DFT results

Crystal & Space group & Method & Remark & Formation energy from the elements [eV atom⁻¹] \\
\hline
O4Sr3Zn & Pm-3m & r²SCAN & doubtful: it includes the strain energy of another functional's geometry & -2.40 \\
In2N8Sc5Y & R3m & r2SCAN+D3(BJ) & doubtful: it includes the strain energy of another functional's geometry & -1.64 \\
C4Ge4HfSi7 & P3m1 & PET-MAD-S 1.6 (machine-learned potential) & doubtful: it includes the strain energy of another functional's geometry & 0.20 \\
CoNi2Pt & C2/m & PBE & - & -0.04 \\